{"formula": "Ba3Al3P5", "sg": "R-3c, #167", "xc": "r2SCAN with spin–orbit coupling", "intrinsic carrier concentration at 900 K [cm^-3]": 9.2e+15}
{"formula": "SrCuNb2O6F", "sg": "I-4m2, #119", "xc": "HSE06 with spin–orbit coupling", "intrinsic carrier concentration at 900 K [cm^-3]": 1.9e+17}
{"formula": "Nb2PdS6", "sg": "C2/m, #12", "xc": "HSE06 with spin–orbit coupling", "intrinsic carrier concentration at 300 K [cm^-3]": 2.6e+19, "intrinsic carrier concentration at 600 K [cm^-3]": 7.6e+19, "intrinsic carrier concentration at 900 K [cm^-3]": 1.3e+20}
{"formula": "ordered WSe0.5S1.5", "sg": "Pm, #6", "xc": "HSE06 with spin–orbit coupling", "intrinsic carrier concentration at 900 K [cm^-3]": 1.4e+16}
{"formula": "orthorhombic copper zinc germanium sulfide", "xc": "r2SCAN with spin–orbit coupling", "remark": "The undoped crystal's own electrons and holes change the coefficient by 10 μV/K or more up to 10¹⁸ per cm³ at 900 K, and the second set's often at heavier doping and lower temperature too. Those values hang on the gap, and on giving electrons and holes the same relaxation time. r2SCAN usually makes a gap too narrow. HSE06 gives these bands a gap of 1.77 eV", "intrinsic carrier concentration at 600 K [cm^-3]": 4.8e+15, "intrinsic carrier concentration at 900 K [cm^-3]": 2.2e+17}
{"formula": "Yb2CdSb2", "sg": "Cmc21, #36", "xc": "HSE06 with spin–orbit coupling", "intrinsic carrier concentration at 300 K [cm^-3]": 3.7e+19, "intrinsic carrier concentration at 600 K [cm^-3]": 4.6e+19, "intrinsic carrier concentration at 900 K [cm^-3]": 6.4e+19}
{"formula": "C (carbon)", "sg": "R-3m, #166", "xc": "HSE06 with spin–orbit coupling", "intrinsic carrier concentration at 300 K [cm^-3]": 2.8e+19, "intrinsic carrier concentration at 600 K [cm^-3]": 4.6e+19, "intrinsic carrier concentration at 900 K [cm^-3]": 6.7e+19}
{"formula": "Ag4ZrSe4", "sg": "I-42m, #121", "xc": "r2SCAN with spin–orbit coupling", "intrinsic carrier concentration at 900 K [cm^-3]": 2.5e+16}
{"formula": "Sr3SnSe4", "sg": "P4/mmm, #123", "xc": "r2SCAN with spin–orbit coupling", "remark": "The undoped crystal's own electrons and holes change the coefficient by 10 μV/K or more up to 10¹⁸ per cm³ at 900 K, and the second set's often at heavier doping and lower temperature too. Those values hang on the gap, and on giving electrons and holes the same relaxation time. r2SCAN usually makes a gap too narrow. HSE06 gives these bands a gap of 0.96 eV", "intrinsic carrier concentration at 600 K [cm^-3]": 2.5e+16, "intrinsic carrier concentration at 900 K [cm^-3]": 4.8e+17}
{"formula": "K2CdPb", "sg": "Cmcm, #63", "xc": "HSE06 with spin–orbit coupling", "intrinsic carrier concentration at 300 K [cm^-3]": 4.5e+16, "intrinsic carrier concentration at 600 K [cm^-3]": 4.7e+18, "intrinsic carrier concentration at 900 K [cm^-3]": 2.9e+19}
{"formula": "SrGeSe2", "sg": "Pmc21", "xc": "r2SCAN with spin–orbit coupling", "remark": "The undoped crystal's own electrons and holes change the coefficient by 10 μV/K or more up to 10¹⁸ per cm³ at 900 K, and the second set's often at heavier doping and lower temperature too. Those values hang on the gap, and on giving electrons and holes the same relaxation time. r2SCAN usually makes a gap too narrow. HSE06 gives these bands a gap of 1.07 eV", "intrinsic carrier concentration at 600 K [cm^-3]": 7.5e+15, "intrinsic carrier concentration at 900 K [cm^-3]": 2.9e+17}
{"formula": "CdGa4Sb4Se", "sg": "R3m, #160", "xc": "HSE06 with spin–orbit coupling", "intrinsic carrier concentration at 300 K [cm^-3]": 9.7e+12, "intrinsic carrier concentration at 600 K [cm^-3]": 1.2e+16, "intrinsic carrier concentration at 900 K [cm^-3]": 2.1e+17}
{"formula": "RuB2", "sg": "Pmmn", "xc": "r2SCAN with spin–orbit coupling", "remark": "The undoped crystal's own electrons and holes change the coefficient by 10 μV/K or more up to 10²¹ per cm³ at 300 K, up to 10²¹ at 600 K and up to 10²¹ at 900 K, and the second set's often at heavier doping and lower temperature too. Those values, of which some even have their sign reversed, hang on the overlap, and on giving electrons and holes the same relaxation time. r2SCAN can close a real gap. HSE06 gives these bands no gap", "intrinsic carrier concentration at 300 K [cm^-3]": 3.4e+21, "intrinsic carrier concentration at 600 K [cm^-3]": 3.5e+21, "intrinsic carrier concentration at 900 K [cm^-3]": 3.6e+21}
{"formula": "HoPdBi", "sg": "F-43m, #216", "xc": "HSE06", "intrinsic carrier concentration at 300 K [cm^-3]": 1e+17, "intrinsic carrier concentration at 600 K [cm^-3]": 4e+18, "intrinsic carrier concentration at 900 K [cm^-3]": 1.8e+19}
{"formula": "HgPdP2O7", "sg": "C2/c, #15", "xc": "r2SCAN with spin–orbit coupling", "remark": "The undoped crystal's own electrons and holes change the coefficient by 10 μV/K or more up to 10¹⁸ per cm³ at 900 K, and the second set's often at heavier doping and lower temperature too. Those values hang on the gap, and on giving electrons and holes the same relaxation time. r2SCAN usually makes a gap too narrow. HSE06 gives these bands a gap of 3.38 eV; The holes are so heavy that they may hop rather than move in bands, which the calculation assumes", "intrinsic carrier concentration at 900 K [cm^-3]": 3.7e+16}
{"formula": "Bi2O2S (bismuth oxysulfide)", "sg": "I4/mmm, #139", "xc": "r2SCAN with spin–orbit coupling", "remark": "The undoped crystal's own electrons and holes change the coefficient by 10 μV/K or more up to 10¹⁹ per cm³ at 900 K, and the second set's often at heavier doping and lower temperature too. Those values hang on the gap, and on giving electrons and holes the same relaxation time. r2SCAN usually makes a gap too narrow. HSE06 gives these bands a gap of 1.27 eV", "intrinsic carrier concentration at 600 K [cm^-3]": 1.6e+16, "intrinsic carrier concentration at 900 K [cm^-3]": 5.8e+17}